[r2SCAN meta-GGA] GaB₂N₂P [P3m1]: volume = 10 Å³ per atom